First-principles data

DFT (LDA) run on Sn2PtS3Se3 in P3m1 finished: electron effective mass = 0.40 m_e